monoclinic AgCdInS3 [No. 9] was studied in r2SCAN, where its lowest antisite pair formation energy equals 0.18 eV.